When P42/mnm TaO2(110) on P42/mnm GeO2(100) is calculated with r2SCAN+rVV10, the shortest distance across is 1.85 Å and the interface dipole is -1.05 eV.
We ran r2SCAN+rVV10 on Fd-3m HfW2(110) on F-43m GaP(110) and found that its shortest distance across is 2.38 Å and its interface dipole is -0.97 eV.
When neodymium monosulfide (100) (Fm3̄m) on a molybdenum disulfide (0001) (R3m) substrate is calculated with r2SCAN+rVV10, the shortest distance across is 2.88 Å and the interface dipole is -2.27 eV.
We ran r2SCAN+rVV10 on PtCoO₂(011̄2) (R3̄m) on a chromium disilicide (101̄0) (P6₂22) substrate and found that its shortest distance across is 1.80 Å.
When P63/mmc Cd(10-11) on Pbam PbZrO3(001) is calculated with r2SCAN+rVV10, the shortest distance across is 2.38 Å and the interface dipole is 0.99 eV.
We ran r2SCAN+rVV10 on Fm-3m MnS(100) on Pnma Sr3GeO(010) and found that its shortest distance across is 1.94 Å and its interface dipole is 1.28 eV.
When protactinium(101) (I4/mmm) on a rubidium telluride (111) (Fm3̄m) substrate is calculated with r2SCAN+rVV10, the shortest distance across is 3.35 Å and the interface dipole is 2.67 eV.
We ran r2SCAN+rVV10 on barium hexafluorotitanate (011̄2) (R3̄m) on a silica(100) (I4̄2d) substrate and found that its shortest distance across is 1.64 Å.